Computed values

compound; system; functional; remark; base-10 logarithm of the unimolecular rate constant from the adsorbed state in s⁻¹ at 250 °C
SiOCH, modeled as methylated amorphous SiO2 with 2.8 Si-CH3 and 1.4 OH per nm²; "reaction nPrCOOH → C4H7O2* + H* (by O-H scission, opening one of the surface's Si-O bonds; nPrCOOH = butanoic acid), at a gas pressure of 10 Pa, in a 1.45 nm² simulation cell"; transition-state theory on rev-vdW-DF2//r2SCAN+rVV10; "this method missed its lab check on sticking probabilities; one patch of a glass that a learned potential made; the slab may have a lower form; with estimated vibrations"; -3.7